Relaxed structures from a DFT study of an O vacancy near the interface of amorphous HfO2 on amorphous SiO2 (model 2)

They can include metastable forms and reference structures, such as a clean host or a free molecule. Learned potentials proposed many of the starting structures, and made any amorphous part.

A reaction's end (H2Hf40O149Si35), relaxed in HSE06:
226
Lattice="11 0 0 0 11 0 0 0 24.807" pbc="T T T"
Hf 7.729 1.791 0.305
O 4.955 9.378 0.442
O 7.244 8.028 0.494
O 2.431 9.92 0.458
Hf 1.399 0.749 0.669
O 0.757 7.713 0.678
O 8.73 3.346 1.03
Hf 6.604 4.506 1.109
O 5.305 6.185 1.202
Hf 8.605 9.281 1.288
O 4.495 3.863 1.428
Hf 10.527 4.228 1.487
Hf 4.511 1.883 1.601
O 0.291 2.236 1.638
O 8.201 0.235 1.715
Hf 3.346 5.573 1.651
O 6.501 2.352 1.938
Hf 5.391 8.057 1.862
O 3.367 7.785 1.981
O 1.538 4.524 2.172
Hf 1.533 8.72 2.161
O 0.661 10.688 2.238
O 9.929 8.569 2.479
O 2.746 1.261 2.571
O 7.336 5.249 2.693
O 6.821 9.238 2.848
O 5.119 0.356 2.891
O 10.225 5.503 3.013
Hf 7.065 0.34 3.381
Hf 0.66 1.409 3.53
O 1.135 7.255 3.542
O 3.24 5.69 3.692
Hf 1.233 5.19 4.039
O 5.379 7.258 4
Hf 10.109 7.349 4.018
O 2.274 9.662 4.217
Hf 3.611 0.21 4.289
O 0.028 3.229 4.374
Hf 7.189 5.57 4.577
O 8.202 7.352 4.624
O 7.532 1.792 4.669
O 10.183 0.807 4.763
O 7.873 10.162 4.944
O 1.983 1.339 5.032
O 5.493 4.496 5.042
O 4.444 1.919 5.057
Hf 6.483 8.617 5.105
O 10.712 8.929 5.267
O 4.978 10.053 5.268
O 8.098 4.072 5.388
Hf 4.228 6.053 5.419
O 10.969 6.049 5.507
Hf 9.453 2.642 5.659
O 2.414 4.557 5.653
Hf 6.177 2.704 5.919
Hf 1.611 9.014 6.036
Hf 9.483 10.401 6.146
Hf 2.885 2.75 6.211
O 6.375 6.71 6.2
O 3.002 7.523 6.257
O 2.779 10.469 6.922
O 6.052 0.964 7.043
O 8.918 1.144 7.087
O 6.206 8.945 7.138
O 4.535 3.168 7.235
O 10.019 3.873 7.208
Hf 0.047 5.658 7.42
O 8.796 8.98 7.452
O 0.264 10.134 7.522
Hf 4.826 10.361 7.538
O 4.381 5.735 7.631
O 7.141 3.306 7.727
O 1.829 2.228 7.785
O 0.922 7.612 7.809
Hf 7.298 7.437 7.99
O 9.33 6.511 8.09
O 1.836 5.124 8.247
Hf 2.992 6.914 8.345
Hf 1.738 0.213 8.724
Hf 7.335 1.32 8.683
Hf 5.346 4.147 8.75
Hf 10.261 8.566 8.782
O 3.868 8.74 8.801
Hf 8.754 4.323 8.954
O 7.026 5.476 8.955
O 3.625 0.693 9.122
O 6.075 10.686 9.119
H 5.851 7.293 9.193
Hf 1.536 3.482 9.474
O 10.754 4.639 9.495
O 8.866 2.465 9.627
O 5.915 2.437 9.748
O 0.588 1.605 9.788
O 7.802 8.291 9.83
O 3.57 3.592 9.938
O 1.808 9.671 10.154
O 10.335 10.04 10.177
O 8.161 0.19 10.262
H 5.125 5.388 10.281
O 3.137 6.753 10.433
O 10.773 7.426 10.429
Hf 9.919 1.035 10.815
O 8.698 5.383 10.804
Hf 6.597 9.848 10.797
Hf 4.456 1.497 10.9
Hf 6.872 6.607 10.908
Hf 3.564 8.788 10.852
O 1.573 4.578 11.228
O 4.546 10.45 11.229
O 5.523 8.161 11.279
Hf 10.663 5.478 11.396
Hf 3.582 5.028 11.578
Hf 0.344 8.988 11.698
O 2.676 1.661 11.84
O 6.221 0.956 11.934
O 10.055 3.309 11.896
O 0.382 0.353 12.234
O 4.786 3.407 12.418
O 5.798 5.647 12.435
O 7.989 7.449 12.376
O 8.728 1.326 12.735
O 0.542 6.994 12.699
O 2.215 8.979 12.651
O 7.499 3.595 12.845
O 7.456 9.985 12.844
Si 1.621 1.152 12.943
Si 7.273 0.612 13.046
Si 8.961 2.964 13.008
O 9.889 9.191 13.012
Si 6.013 4.21 13.146
O 2.874 5.785 13.305
Si 8.416 8.661 13.286
O 0.364 4.883 13.736
Si 1.409 6.166 13.818
O 1.094 2.363 13.884
O 2.35 0.169 14.018
Si 2.304 9.58 14.181
O 6.85 1.006 14.523
O 9.62 3.144 14.476
Si 0.208 3.493 14.572
O 3.672 8.962 14.729
O 5.995 4.324 14.767
O 8.082 8.367 14.825
O 1.055 9.208 15.172
O 1.422 6.732 15.346
O 8.149 5.76 15.5
O 5.897 9.882 15.74
Si 6.068 0.463 15.822
Si 8.499 7.296 15.949
O 4.598 1.131 15.962
Si 6.997 4.704 15.984
Si 4.606 8.958 16.023
O 0.682 3.831 16.069
O 10.075 7.508 16.144
Si 0.627 7.937 16.113
O 5.143 7.485 16.301
O 7.614 3.368 16.652
O 2.654 2.468 17.035
O 6.935 0.884 17.109
O 6.189 5.375 17.212
Si 4.083 1.827 17.343
O 7.611 7.581 17.28
O 3.763 9.482 17.283
Si 1.358 3.327 17.438
Si 6.115 6.949 17.476
Si 6.855 2.397 17.697
O 0.957 8.232 17.675
O 5.282 2.816 17.799
O 0.191 2.521 18.236
O 3.919 0.763 18.544
O 1.89 4.484 18.455
Si 3.594 10.204 18.715
O 5.485 7.277 18.895
O 7.547 2.361 19.126
Si 0.834 9.028 19.1
O 2.094 10.012 19.213
O 10.551 10.011 19.231
O 9.654 4.293 19.54
Si 10.618 2.98 19.685
O 4.593 9.577 19.798
Si 2.062 4.377 20.078
O 8.177 10.9 20.085
Si 5.191 8.149 20.212
Si 8.168 1.489 20.326
O 9.752 1.85 20.413
O 0.808 8.058 20.389
Si 9.475 9.987 20.444
O 3.52 3.855 20.518
O 7.877 6.172 20.474
O 9.045 8.451 20.506
O 0.917 3.337 20.589
Si 9.086 5.144 20.8
O 1.833 5.791 20.766
O 6.542 8.427 21.016
O 4.216 7.303 21.163
Si 7.906 7.615 21.23
O 10.291 6.043 21.32
Si 0.711 6.776 21.362
O 7.327 1.893 21.638
O 5.946 4.123 21.599
Si 4.37 3.95 21.89
O 10.038 10.396 21.899
O 8.557 4.155 21.96
Si 7.19 3.37 22.31
O 4.21 2.474 22.6
O 3.918 5.273 22.732
Si 4.273 6.884 22.728
O 8.194 7.492 22.818
O 0.947 7.072 22.918
O 3.879 10.743 23.204
O 5.749 6.996 23.335
Si 9.954 10.842 23.448
O 3.452 8.086 23.483
O 8.808 0.94 23.735
Si 4.226 1.261 23.655
O 0.368 0.493 23.87
O 6.899 3.215 23.891
Si 7.208 7.005 24.006
Si 3.682 9.485 24.282
Si 0.972 6.5 24.447
O 9.583 9.626 24.462
O 7.6 5.596 24.597
O 5.511 1.208 24.673
O 10.874 5.325 24.729
O 3.11 1.686 24.798
O 2.421 5.864 24.771

A reaction's end (H2Hf40O149Si35), relaxed in HSE06:
226
Lattice="11 0 0 0 11 0 0 0 24.807" pbc="T T T"
O 3.108 1.67 0.009
Hf 7.721 1.776 0.302
O 4.947 9.386 0.431
O 2.42 9.896 0.447
O 7.232 8.03 0.473
Hf 1.393 0.725 0.677
O 0.736 7.688 0.703
O 8.724 3.333 1.031
Hf 6.628 4.504 1.099
O 5.308 6.153 1.147
Hf 8.596 9.271 1.281
O 4.519 3.84 1.445
Hf 10.53 4.209 1.483
Hf 4.511 1.864 1.613
O 0.287 2.216 1.64
Hf 3.35 5.543 1.641
O 8.208 0.226 1.706
Hf 5.394 8.023 1.815
O 6.515 2.304 1.965
O 3.366 7.752 1.954
O 1.54 4.498 2.167
Hf 1.553 8.698 2.166
O 0.651 10.657 2.235
O 9.833 8.5 2.515
O 2.741 1.246 2.585
O 7.38 5.26 2.68
O 6.808 9.225 2.819
O 5.111 0.35 2.91
O 10.235 5.481 3.011
Hf 7.065 0.372 3.361
Hf 0.666 1.406 3.537
O 1.127 7.247 3.58
O 3.236 5.67 3.676
O 5.423 7.189 3.871
Hf 1.244 5.161 4.04
Hf 10.1 7.298 4.047
O 2.282 9.642 4.159
Hf 3.6 0.202 4.309
O 0.005 3.206 4.373
Hf 7.152 5.521 4.567
O 7.542 1.781 4.685
O 10.195 0.782 4.757
O 8.237 7.277 4.884
O 7.884 10.135 4.883
O 1.986 1.352 5.048
O 5.483 4.412 4.994
Hf 6.441 8.601 4.972
O 4.463 1.879 5.102
O 4.961 9.986 5.221
O 10.721 8.892 5.256
Hf 4.237 5.986 5.424
O 8.045 4.049 5.457
O 10.964 5.961 5.512
O 2.443 4.516 5.648
Hf 9.424 2.602 5.664
Hf 6.184 2.68 5.987
Hf 1.651 8.956 5.968
O 6.201 6.678 6.102
Hf 9.469 10.373 6.097
Hf 2.938 2.728 6.25
O 3.041 7.473 6.201
O 2.818 10.421 6.833
O 6.054 0.886 7.041
O 6.332 8.926 7.004
O 8.909 1.086 7.071
O 9.945 3.798 7.238
O 4.578 3.15 7.281
Hf 0.004 5.518 7.421
O 8.917 8.993 7.5
O 0.338 10.097 7.464
Hf 4.865 10.243 7.502
O 4.372 5.663 7.663
Hf 7.493 7.392 7.688
O 0.989 7.53 7.717
O 1.892 2.166 7.831
O 7.131 3.249 7.83
O 9.425 6.561 8.063
O 1.79 5.017 8.252
Hf 2.955 6.819 8.298
Hf 1.71 0.178 8.653
Hf 7.281 1.186 8.72
O 6.955 5.67 8.709
Hf 10.466 8.531 8.71
O 3.905 8.615 8.721
Hf 5.394 4.106 8.872
O 3.619 0.448 9.106
Hf 8.615 4.247 9.093
O 6.085 10.504 9.099
Hf 1.512 3.405 9.512
O 10.694 4.54 9.52
O 7.323 8.083 9.499
O 5.758 2.18 9.643
O 8.824 2.339 9.67
O 0.536 1.53 9.762
O 3.561 3.626 9.97
O 1.714 9.562 10.042
O 10.26 9.99 10.154
H 6.917 4.125 10.303
O 8.037 0.082 10.379
H 5.123 5.43 10.4
O 2.982 6.728 10.382
O 10.825 7.417 10.405
Hf 9.85 0.922 10.815
Hf 4.431 1.274 10.842
O 8.749 5.556 10.762
Hf 6.882 6.425 10.829
Hf 3.528 8.72 10.75
Hf 6.619 9.546 10.776
O 5.351 7.887 11.075
O 1.514 4.499 11.271
O 4.665 10.289 11.287
Hf 10.663 5.456 11.409
Hf 3.443 5.059 11.601
O 2.663 1.667 11.738
Hf 0.295 8.974 11.697
O 7.875 8.017 11.85
O 9.947 3.475 11.951
O 0.374 0.374 12.216
O 5.963 1.283 12.172
O 4.744 3.892 12.634
O 2.185 8.986 12.608
O 8.652 1.372 12.675
O 6.373 5.863 12.658
O 0.377 7.041 12.755
Si 1.633 1.175 12.884
O 7.269 10.131 12.859
O 9.812 9.332 12.987
Si 7.14 0.761 13.055
Si 8.934 2.977 13.077
O 7.458 3.556 13.094
Si 8.311 8.841 13.144
Si 6.098 4.441 13.326
O 2.763 5.956 13.271
O 1.159 2.414 13.812
O 0.348 4.905 13.765
O 2.413 0.202 13.926
Si 1.307 6.245 13.852
Si 2.339 9.617 14.125
O 9.688 3.048 14.51
O 7.947 8.157 14.537
O 6.94 1.037 14.616
Si 0.248 3.487 14.566
O 3.692 8.998 14.71
O 6.014 4.513 14.947
O 1.095 9.304 15.14
O 1.322 6.803 15.375
O 8.291 5.763 15.618
Si 8.48 7.371 15.841
O 5.913 9.893 15.764
Si 6.097 0.479 15.861
O 4.618 1.141 15.976
O 10.006 7.806 16.024
Si 4.607 8.977 16.023
O 0.731 3.829 16.056
Si 7.089 4.769 16.12
Si 0.587 8.073 16.088
O 5.108 7.486 16.31
O 7.649 3.387 16.735
O 2.652 2.461 17.054
O 7.589 7.763 17.139
O 6.918 0.897 17.182
Si 4.095 1.846 17.349
O 3.774 9.503 17.296
Si 1.367 3.337 17.446
O 6.343 5.476 17.366
Si 6.153 7.058 17.471
Si 6.845 2.418 17.747
O 0.901 8.303 17.661
O 5.275 2.861 17.798
O 0.178 2.555 18.238
O 1.896 4.499 18.458
O 3.94 0.788 18.556
Si 3.592 10.235 18.724
O 5.561 7.437 18.889
Si 0.817 9.074 19.102
O 7.494 2.391 19.196
O 2.082 10.052 19.197
O 10.54 10.061 19.247
O 9.621 4.315 19.542
Si 10.598 3.011 19.685
O 4.556 9.632 19.854
Si 2.051 4.402 20.081
O 8.16 10.925 20.117
Si 5.205 8.22 20.238
Si 8.155 1.513 20.365
O 9.74 1.876 20.418
O 0.802 8.089 20.383
O 3.502 3.861 20.527
O 7.852 6.207 20.481
O 9.029 8.475 20.487
Si 9.461 10.012 20.453
O 0.893 3.378 20.592
Si 9.063 5.177 20.8
O 1.83 5.822 20.763
O 4.248 7.3 21.14
O 6.541 8.492 21.072
Si 7.897 7.65 21.237
O 10.281 6.073 21.299
Si 0.702 6.803 21.359
O 5.932 4.123 21.611
O 7.34 1.908 21.695
Si 4.356 3.952 21.895
O 10.034 10.393 21.91
O 8.539 4.195 21.972
Si 7.183 3.396 22.333
O 4.192 2.481 22.614
O 3.905 5.281 22.727
Si 4.287 6.883 22.707
O 8.213 7.505 22.818
O 0.93 7.08 22.924
O 3.869 10.748 23.199
O 5.767 6.973 23.312
O 3.466 8.083 23.462
Si 9.962 10.83 23.46
Si 4.218 1.262 23.661
O 8.809 0.92 23.751
O 0.373 0.493 23.869
O 6.889 3.238 23.916
Si 7.221 7 23.992
Si 3.677 9.482 24.269
Si 0.96 6.491 24.45
O 9.61 9.609 24.473
O 7.63 5.603 24.6
O 5.511 1.211 24.672
O 10.869 5.306 24.723
O 2.409 5.855 24.771

A reaction's end (Hf40O149Si35), relaxed in HSE06:
224
Lattice="11 0 0 0 11 0 0 0 24.807" pbc="T T T"
O 3.134 1.665 0.012
Hf 7.738 1.771 0.307
O 4.97 9.379 0.435
O 2.444 9.893 0.446
O 7.249 8.032 0.483
Hf 1.415 0.726 0.672
O 0.76 7.682 0.683
O 8.736 3.332 1.035
Hf 6.651 4.5 1.107
O 5.338 6.157 1.17
Hf 8.62 9.274 1.279
O 4.548 3.835 1.433
Hf 10.552 4.198 1.473
Hf 4.53 1.858 1.619
O 0.306 2.204 1.632
Hf 3.378 5.54 1.626
O 8.232 0.224 1.713
Hf 5.412 8.031 1.833
O 3.388 7.75 1.95
O 6.535 2.285 1.98
O 1.567 4.489 2.147
Hf 1.568 8.695 2.142
O 0.672 10.653 2.227
O 9.894 8.523 2.49
O 2.761 1.242 2.589
O 7.386 5.234 2.704
O 6.833 9.226 2.833
O 5.128 0.335 2.913
O 10.263 5.488 2.984
Hf 7.082 0.371 3.368
Hf 0.679 1.38 3.535
O 1.16 7.245 3.553
O 3.265 5.66 3.662
O 5.423 7.209 3.919
Hf 1.263 5.168 4.008
Hf 10.133 7.314 4.022
O 2.31 9.649 4.16
Hf 3.634 0.205 4.324
O 0.006 3.181 4.339
Hf 7.205 5.518 4.589
O 7.543 1.774 4.705
O 10.229 0.745 4.799
O 8.255 7.297 4.784
O 7.929 10.135 4.891
O 1.998 1.343 5.04
O 5.514 4.447 5.025
Hf 6.501 8.602 4.994
O 4.472 1.909 5.079
O 5.013 10.002 5.246
O 10.753 8.889 5.261
Hf 4.258 6.026 5.403
O 8.114 4.047 5.452
O 10.976 5.975 5.473
O 2.426 4.546 5.635
Hf 9.46 2.569 5.667
Hf 6.19 2.696 5.99
Hf 1.683 8.995 5.961
Hf 9.486 10.342 6.14
Hf 2.924 2.753 6.215
O 6.283 6.688 6.15
O 3.049 7.507 6.198
O 2.875 10.462 6.828
O 6.444 8.966 7.02
O 6.05 0.937 7.075
O 8.906 1.048 7.101
O 10.101 3.72 7.208
O 4.54 3.152 7.271
Hf 0.048 5.527 7.367
O 0.377 10.184 7.437
Hf 4.924 10.256 7.504
O 4.375 5.693 7.603
O 9.051 8.855 7.574
O 0.977 7.525 7.733
O 1.876 2.202 7.798
O 7.152 3.294 7.792
Hf 7.499 7.364 7.771
O 9.241 6.221 7.935
O 1.825 5.036 8.235
Hf 2.974 6.849 8.315
Hf 1.765 0.273 8.616
Hf 7.3 1.267 8.748
O 3.945 8.658 8.713
Hf 10.639 8.702 8.813
Hf 5.279 4.173 8.857
Hf 8.684 4.325 8.938
O 6.888 5.553 8.922
O 3.641 0.53 9.139
O 6.12 10.569 9.113
Hf 1.494 3.451 9.514
O 10.699 4.622 9.487
O 7.199 8.073 9.534
O 8.856 2.426 9.635
O 5.863 2.371 9.748
O 0.566 1.568 9.781
O 1.62 9.53 9.921
O 3.528 3.564 9.981
O 10.222 10.074 10.248
O 8.026 0.188 10.428
O 2.913 6.824 10.367
O 10.707 7.46 10.415
Hf 3.49 8.783 10.739
O 8.634 5.402 10.779
Hf 6.587 9.606 10.81
Hf 9.848 1.042 10.854
Hf 4.441 1.394 10.875
Hf 6.748 6.458 10.896
O 1.502 4.582 11.218
O 5.285 7.963 11.166
O 4.647 10.368 11.261
Hf 10.623 5.466 11.378
Hf 3.529 5.086 11.549
O 2.681 1.674 11.807
Hf 0.233 9.021 11.777
O 9.997 3.382 11.929
O 7.844 8.065 11.864
O 0.38 0.383 12.249
O 5.958 1.308 12.212
O 4.739 3.872 12.646
O 2.156 9.063 12.589
O 8.65 1.386 12.734
O 0.375 7.062 12.726
O 6.337 5.906 12.758
Si 1.633 1.188 12.932
O 7.243 10.159 12.903
O 7.472 3.605 13.012
Si 7.133 0.787 13.097
Si 8.938 3.001 13.071
O 9.777 9.334 13.073
O 2.804 6.03 13.216
Si 8.265 8.854 13.183
Si 6.09 4.438 13.336
O 0.381 4.92 13.719
Si 1.345 6.263 13.796
O 1.132 2.415 13.858
O 2.406 0.223 13.988
Si 2.331 9.636 14.134
O 9.668 3.142 14.51
Si 0.244 3.534 14.566
O 7.901 8.139 14.559
O 6.935 1.074 14.655
O 3.679 8.992 14.701
O 6.036 4.42 14.959
O 1.076 9.297 15.126
O 1.33 6.802 15.333
O 8.278 5.74 15.628
O 5.904 9.902 15.749
Si 8.468 7.348 15.847
Si 6.082 0.486 15.88
O 4.601 1.142 15.987
O 9.998 7.778 16.001
Si 4.603 8.977 16.01
O 0.722 3.884 16.057
Si 7.087 4.739 16.137
Si 0.58 8.051 16.063
O 5.111 7.49 16.302
O 7.653 3.375 16.789
O 2.637 2.475 17.038
O 6.89 0.885 17.216
O 7.59 7.74 17.155
O 3.775 9.505 17.284
Si 4.071 1.85 17.353
Si 1.359 3.359 17.435
O 6.315 5.464 17.356
Si 6.143 7.047 17.468
O 0.89 8.283 17.638
Si 6.823 2.408 17.78
O 5.254 2.858 17.815
O 0.168 2.571 18.22
O 1.901 4.504 18.46
O 3.902 0.789 18.557
Si 3.584 10.228 18.715
O 5.55 7.426 18.887
Si 0.81 9.05 19.081
O 7.458 2.378 19.234
O 2.077 10.023 19.186
O 10.536 10.042 19.236
O 9.614 4.312 19.543
Si 10.594 3.01 19.674
O 4.556 9.63 19.843
Si 2.056 4.389 20.081
O 8.163 10.914 20.126
Si 5.205 8.218 20.233
Si 8.155 1.5 20.38
O 9.739 1.869 20.402
O 0.798 8.063 20.361
O 3.505 3.843 20.529
O 7.853 6.201 20.494
O 9.037 8.467 20.499
Si 9.469 10.003 20.452
O 0.891 3.366 20.58
Si 9.064 5.17 20.806
O 1.84 5.805 20.77
O 4.253 7.3 21.144
O 6.543 8.488 21.066
Si 7.898 7.647 21.242
O 10.287 6.059 21.306
Si 0.708 6.79 21.352
O 5.945 4.106 21.608
O 7.36 1.89 21.725
Si 4.368 3.941 21.891
O 10.049 10.397 21.904
O 8.547 4.186 21.98
Si 7.193 3.386 22.343
O 4.21 2.471 22.616
O 3.923 5.273 22.72
Si 4.3 6.876 22.708
O 8.215 7.51 22.825
O 0.946 7.077 22.913
O 3.897 10.741 23.203
O 5.777 6.961 23.323
O 3.484 8.079 23.466
Si 9.985 10.83 23.456
Si 4.244 1.256 23.664
O 8.843 0.928 23.763
O 0.403 0.481 23.861
O 6.9 3.239 23.928
Si 7.232 7.001 24.003
Si 3.701 9.476 24.271
Si 0.983 6.481 24.435
O 9.623 9.608 24.465
O 7.651 5.607 24.614
O 5.535 1.204 24.678
O 10.897 5.292 24.71
O 2.436 5.852 24.757
